{"compound": "LiAuIn2Se4", "space_group": "I-42m", "method": "r2SCAN+rVV10", "effective hole mass parallel to the ab plane [m_e]": 0.68, "effective hole mass along the crystallographic c axis [m_e]": 0.99}
{"compound": "monoclinic Al2 Br1 Cl1 Te2", "space_group": "No. 8", "method": "r2SCAN+rVV10", "b-axis hole effective mass [m_e]": 0.25, "hole effective mass at 32 degrees from the direction perpendicular to the ab plane [m_e]": 2.5, "hole mass mh at 9 degrees from [10−1] [m_e]": 3.7}
{"compound": "trigonal Ba1 N8 Sr1 V4", "space_group": "No. 162", "method": "r²SCAN", "effective hole mass parallel to the ab plane [m_e]": 1.5, "effective hole mass along the crystallographic c axis [m_e]": 13}
{"compound": "Ag2ClF", "space_group": "Cmce", "method": "r²SCAN", "hole effective mass along the a axis [m_e]": 1.4, "effective hole mass along the crystallographic c axis [m_e]": 1.9, "b-axis hole effective mass [m_e]": 7.2}
{"compound": "C28H28O2P2", "space_group": "P-1", "method": "r2SCAN+rVV10", "m* of holes at 25° from the normal to (100) [m_e]": 4.4, "hole mass mh at 14 degrees from [1−10] [m_e]": 7.9, "effective hole mass along a direction tilted 16° from the c axis [m_e]": 29}
{"compound": "triclinic Fe3 Ga2 Si3", "space_group": "No. 2", "method": "r²SCAN", "mh* (23° from b*) [m_e]": 0.47, "effective hole mass along a direction tilted 18° from the c axis [m_e]": 0.72, "m* of holes at 11° from the normal to (100) [m_e]": 1.1}
{"compound": "M-europium orthotantalate", "method": "r²SCAN", "mh* normal to the bc plane [m_e]": 1.8, "effective hole mass along the crystallographic c axis [m_e]": 3.7, "b-axis hole effective mass [m_e]": 8.5}
{"compound": "orthorhombic barium trisulfide (BaS₃)", "space_group": "No. 18", "method": "r2SCAN+rVV10", "b-axis hole effective mass [m_e]": 1.5, "effective hole mass along the crystallographic c axis [m_e]": 1.7, "hole effective mass along the a axis [m_e]": 4.0}
{"compound": "Sc6MoO12", "space_group": "R-3", "method": "r²SCAN", "effective hole mass parallel to the ab plane [m_e]": 4.2, "effective hole mass along the crystallographic c axis [m_e]": 1.6}
{"compound": "SnTeO4", "space_group": "Pnc2", "method": "r²SCAN", "b-axis hole effective mass [m_e]": 0.68, "effective hole mass along the crystallographic c axis [m_e]": 2.2, "hole effective mass along the a axis [m_e]": 5.4}
{"compound": "monoclinic Br8 In2 Np1", "space_group": "No. 12", "method": "r2SCAN+rVV10", "hole effective mass at 9 degrees from the direction perpendicular to the ab plane [m_e]": 1.2, "b-axis hole effective mass [m_e]": 3.2, "hole eff. mass (9° from a) [m_e]": 14}
{"compound": "orthorhombic B7 Li5 O14 Rb2", "space_group": "No. 40", "method": "r²SCAN", "b-axis hole effective mass [m_e]": 4.5, "effective hole mass along the crystallographic c axis [m_e]": 9.2}